Computed values

With r2SCAN+U, we obtain for monoclinic Sr$_2$V$_3$O$_9$H [P2$_1$/m, #11] (remark: has imaginary modes; without LO-TO splitting) a highest zone-center phonon of 3130 cm-1.

With DFT-r2SCAN, we obtain for SrAu2Ga2 [P4/nmm] (remark: without LO-TO splitting) a highest zone-center phonon of 180 cm-1.